First-principles data

- Na2TlSbF6 in R3: r2SCAN ΔE(VB1–VB2) 0.54 eV
- CsSnIO6 in P312: r2SCAN ΔE(VB1–VB2) 0.01 eV
- Pb4Ti2Ta2O13 in Imm2: r2SCAN ΔE(VB1–VB2) 0.00 eV
- Ba2SeF2 in I4/mmm: r²SCAN+rVV10 ΔE(VB1–VB2) 0.00 eV
- C10H10Br4I2N2O2U in P-1: r²SCAN+rVV10 ΔE(VB1–VB2) 0.00 eV
- C10H19Br2N3 in P2_1: r²SCAN+rVV10 ΔE(VB1–VB2) 0.00 eV
- MgS in R3m: r2SCAN ΔE(VB1–VB2) 0.00 eV
- MgHgTe2 in P3m1: r²SCAN+rVV10 ΔE(VB1–VB2) 0.00 eV